{"compound": "gaseous Hf(NMe2)3(OiPr)⁻", "system": "doublet, anion of: tris(dimethylamido)(isopropoxo)hafnium", "method": "ωB97X-D3(BJ)", "remark": "the ion is at best metastable", "largest angle subtended at Hf by N and O [°]": 159}